Computed values

CaSn2Te3 [Immm], (001) surface, 13.4 Å film by DFT-PBEsol -> theoretical lowest direct bandgap 0.342 eV
Rb2SrSn2Se4 [C2/m, monoclinic], (100) slab, 7.9 Å thick by LAK -> theoretical lowest direct bandgap 1.840 eV